Q: What does DFT-r2SCAN give for C15 HfMo$_2$?
A: The DOS at the Fermi level is 0.47 per eV per atom.

Task: estimate the DFT-r2SCAN result for Sc$_6$Ga$_2$C in Fm$\bar{3}$m, cubic.
Answer: bare plasma frequency ω$_{pl}$ 2.22 eV, Fermi-surface rms average of v$_F$ 2.40 ×10⁵ m/s, interconnect figure of merit ρλ 25.3 ×10⁻¹⁶ Ω m² and spin polarization of the current 25 %

Task: estimate the DFT-r2SCAN result for Ba3Co4Sn16 in I4/mmm.
Answer: Co–Sn nearest-neighbor distance 2.59 Å, nearest-neighbour spacing d(Sn–Sn) 2.78 Å and Ba–Sn nearest-neighbor distance 3.72 Å

Task: estimate the DFT-r2SCAN result for Sc2MnSn2 in C2/m.
Answer: mean net atomic charge of Sc from Bader analysis 1.46 e, mean net atomic charge of Mn from Bader analysis -0.08 e and mean net atomic charge of Sn from Bader analysis -1.42 e